NiFe3As2 (Pmn2_1, No. 31)
functional: DFT (PBEsol)
near-Fermi-level density of states (DOS, window half-width ≈ 0.4 eV): 0.883 states/eV per atom
electron spin polarization in an energy window around EF: -44.66 %
largest local spin magnetic moment μ_spin: 1.779 μ_B

Sr2K5Sb3 (I4/mmm, No. 139)
functional: PET-MAD-S 1.6 (machine-learned potential)
volume: 41.9 Å³ per atom

Ti3SiC4 (P-43m, No. 215)
functional: DFT (PBEsol)
remark: doubtful: the k-mesh, or the interpolation on it, may be too coarse
average ε∞: 16.16
direction-averaged n(0): 4.020

PbFBr (P4/nmm), (100) surface, 10.4 Å film
functional: DFT (PBEsol)
electron affinity: 3.36 eV

PbTl (R-3m, No. 166), (11-20) slab, film thickness 8.6 Å
functional: DFT (LDA)
near-Fermi-level density of states (DOS, window half-width ≈ 0.2 eV): 0.565 states/eV per atom

Pd2SiGe (P2_1, No. 4), (001) slab, film thickness 10.7 Å
functional: DFT (PBE)
vacuum work function: 4.44 eV

HfMoN2 (P-6m2)
functional: DFT (PBE)
near-Fermi-level density of states (DOS, window half-width ≈ 0.2 eV): 0.612 states/eV per atom
average electron speed at the Fermi level: 2.862 10⁵ m/s

Nb3Ta2P5 (P-6m2, No. 187), neutral P monovacancy (site 3 of 3), 30-atom supercell, referenced to the pure elements
functional: DFT (PBEsol)
remark: doubtful
E_f: 4.07 eV